DFT results

crystal & symmetry & measured & theory & result \\
\hline
Ti₃Ru₂Au & P4/mmm, tetragonal & - & r2SCAN & unscreened Drude ħω_p 4.11 eV; minimum unscreened plasma energy over polarizations 3.47 eV; lowest plasmon excitation energy 11.44 eV; αs (opaque sample) 43 %; T_vis of a 10 nm film 19 %; width of the energy range where the principal components of Re ε differ in sign 0.00 eV \\
YCoF₆ & C2, monoclinic & - & r²SCAN+U & average volume of yttrium atoms by Bader partitioning 12.6 Å³; average volume of cobalt atoms by Bader partitioning 7.1 Å³; average volume of fluorine atoms by Bader partitioning 15.1 Å³ \\
MgAg₂Au₆ & C2/m, monoclinic & - & r2SCAN & ωp 7.79 eV; √⟨v_F²⟩ 12.6 ×10⁵ m/s; electrical resistivity times electron MFP 10.5 ×10⁻¹⁶ Ω m²; ħω_p,min 7.65 eV; maximum plasma energy ħω_p 7.88 eV; ρλ product along the best axis 10.3 ×10⁻¹⁶ Ω m² \\
Ba₂ZrIrO₆ & Fm3̄m, cubic & - & r2SCAN & 5d-projected local density of states at the Fermi level per eV per barium atom 0.054; 4d-projected local density of states at the Fermi level per eV per zirconium atom 0.041; 5d-projected local density of states at the Fermi level per eV per iridium atom 2.04; 2p-projected local density of states at the Fermi level per eV per oxygen atom 0.22 \\
BaPdAg & P6̄m2, hexagonal & - & r2SCAN & average Ba Bader charge 1.30 e; average Pd Bader charge -0.82 e; average Ag Bader charge -0.48 e \\
TiTa₆C₃S₆ & C2/m, monoclinic & - & r2SCAN & dNN(Ta–C) 2.21 Å; dNN(Ti–S) 2.47 Å \\
CsCrCl3 & C2/c & CsCrCl3 (phase not stated): Néel temperature 16 K (neutron diffraction) & r²SCAN+U+rVV10 & TN 22 K; mean-field estimate of the ordering temperature 181 K; Curie-Weiss temperature θCW -188 K; energy span of the magnon dispersion 23 meV; max. magnon speed 11 km s⁻¹; min. magnon speed 1.2 km s⁻¹ \\
Ag₆ZnSn & Amm2, orthorhombic & - & r2SCAN & 4d-projected local density of states at the Fermi level per eV per silver atom 0.042; 3d-projected local density of states at the Fermi level per eV per zinc atom 0.005; 5s-projected local density of states at the Fermi level per eV per tin atom 0.088; 5p-projected local density of states at the Fermi level per eV per tin atom 0.54 \\